Calculated properties

With harmonic transition-state theory on RPBE//rev-vdW-DF2, we obtain for the reaction HCl* → Cl* + H* on Si-terminated MnP-type RhSi(011) (axes b < a < c) precovered with 8.8 Cl per nm² (1.58 nm² cell) (remark: the saddle has no imaginary mode on a rigid slab; any barrier to entering the layer is left out) a log10 of the reaction probability per collision from the gas (300 °C, if the layer doesn't block it) of -13.9.

Calculations on a Ga atom (bonded to 5 O; 2.91 Å from the defect) at an O vacancy holding two H (charge +2; as one H on metal and a hydroxyl; the missing O was bonded to 3 Ga; nearest metals Ga at 1.9 Å, Ga at 2.3 Å, Ga at 2.5 Å, Ga at 2.7 Å and Ga at 2.9 Å) in amorphous Ga2O3 with r²SCAN (remark: such values missed their lab check; a learned potential made the glass) yield a quadrupole coupling C_Q of ⁷¹Ga of 16.2 MHz and a field-gradient asymmetry η of 0.59.

With LAK on r2SCAN+rVV10 geometries, we obtain for 2H-WSe2 (P63/mmc) with Tc on 4.17% of the W sites (6.7×10²⁰ cm⁻³) (bulk layered crystal, periodic array of neutral dopants, at the undoped r2SCAN+rVV10 lattice, site symmetry mm2, no spin-orbit coupling) (remark: not checked against measurements; another form is close in energy, and other methods may prefer it) a mean energy of the lowest majority-spin Tc d level in the conduction band (above the valence band edge) of 1.41 eV, a bottom of the lowest majority-spin Tc d level in the conduction band (above the valence band edge) of 1.33 eV, a top of the lowest majority-spin Tc d level in the conduction band (above the valence band edge) of 1.55 eV, a filling of the lowest majority-spin Tc d level in the conduction band of 0.0 % and a share on Tc of the lowest majority-spin Tc d level in the conduction band of 29 %.

With PBEsol ΔSCF on r2SCAN geometries, we obtain for an N atom (bonded to 4 Ta at 2.03 to 2.38 Å and 1 La at 2.51 Å; bonded to the added La; in the electrode's outer plane) at La on Ta's site (0.8 Å outside the electrode's outer plane) in a stack of TaN(001)/a-Al₂O₃/TaN(001) MIM structure with 4.8 added oxygen atoms per nm² (remark: atoms' shifts narrowly missed their lab check; one small model of the interface; the stack has a lower, rebuilt form; includes a wider rearrangement of the stack; atoms move off their sites) a core-level N 1s binding-energy shift (relative to the same atom without the defect) of -0.86 eV, an initial-state part of the N 1s shift (relative to the same atom without the defect) of -0.84 eV and a final-state (screening) part of the N 1s shift (relative to the same atom without the defect) of -0.02 eV.